DFT results

crystal, space group, system, theory, density of states within about 0.4 eV of the Fermi level [states/eV per atom], spin polarisation near the Fermi level [%], net spin moment of the cell [μB], largest spin moment on one atom [μB]
FePtNi, "P4mm, #99", "neutral platinum vacancy (next to 5 Fe and 8 Pt), 24-atom simulation cell", DFT (r2SCAN), 0.940, -61.59, 31.98, 3.186